Within r2SCAN+D3(BJ), tin-site indium (In_Sn) in orthorhombic ZnSnAsSb (I212121) (1 in 8) is found to have a substitutional energy of -0.13 eV.

Gallium-site silicon (Si_Ga) in triclinic In3GaNAs3 (P1) (1 in 4) was studied in PET-OMat-S (machine-learned potential), where its substitutional energy equals 0.20 eV.

Tellurium-site iodine (I_Te) (site 3 of 6) in monoclinic BiInSb2Te6 (Cm) (1 in 18) was studied in optPBE-vdW (remark: doubtful: it includes the strain energy of another functional's geometry), where its substitutional energy equals -0.32 eV.

Within optB86b-vdW, aluminum-site boron (B_Al) in 2H-AgAlO2 (1 in 8) (remark: doubtful: it includes the strain energy of another functional's geometry) is found to have a substitutional energy of 4.27 eV.

Ag substituting for Ni in NiZnAs (F-43m) (1 in 8) was studied in SCAN (remark: doubtful: it includes the strain energy of another functional's geometry), where its substitutional energy equals 1.21 eV.

Tin-site aluminum (Al_Sn) in monoclinic Pd6SnBi2 (Cm) (1 in 4) was studied in r2SCAN+SOC (remark: doubtful: it includes the strain energy of another functional's geometry), where its substitutional energy equals -0.51 eV.

Within hybrid DFT (HSE06), Al substituting for Ge in chalcopyrite CdGeAs2 (I-42d) (1 in 10) is found to have a substitutional energy of -0.31 eV.

Within MS1, sulfur-site chlorine (Cl_S) in tetragonal Mg2CuInS4 (I-42m) (1 in 16) (remark: doubtful: it includes the strain energy of another functional's geometry) is found to have a substitutional energy of 0.85 eV.